Computed values

## GaAl3As3Sb in Cm
SevenNet-l3i5 (machine-learned potential) results
volume: 25 Å³/atom